Simulation summary

formula & symmetry & system & theory & remark & result \\
\hline
zinc silicate-II & - & - & DFT (LDA) & - & electron band mass 0.33 mₑ \\
Ni$_2$Se$_3$ & R$\bar{3}$m, #166 & - & rev-vdW-DF2 & - & E$_{form}$ -0.27 eV per atom \\
HfZr2Ru4Ge2Si2 & Immm & on the lattice of HfZr2Ni4Ge2Si2 & DFT (LDA) & - & density of states within about 0.4 eV of the Fermi energy 0.552 states/eV per atom \\
SrTaO$_3$ & I4/mcm, #140 & - & DFT (LDA) & - & density of states within about 0.2 eV of the Fermi energy 0.244 states/eV per atom \\
Mo$_2$VTe$_4$ & P$\bar{1}$, #2 & - & PBEsol+DMFT & - & largest persistent d-electron local moment in the paramagnet 2.475 Bohr magnetons; maximum instantaneous local moment of a d shell 2.876 Bohr magnetons \\
Cr$_2$TiNbN$_4$ & Cm, #8 & - & mBEEF & doubtful: the cell's symmetry or starting geometry may have kept it from a lower structure & maximum atom-resolved spin moment 2.652 Bohr magnetons \\
ordered Cd$_{0.5}$Zn$_{0.5}$S$_{0.5}$Se$_{0.5}$ & R3m, #160 & +2.25% shear strain between [1-100] and [0001] & PET-MAD-S 1.6 (machine-learned potential) & - & energy relative to the unstrained structure 0.676 meV atom⁻¹; τ 0.402 GPa \\
CoNb2Si2 & C2/m & - & DFT-r2SCAN & - & E$_{form}$ -0.67 eV per atom \\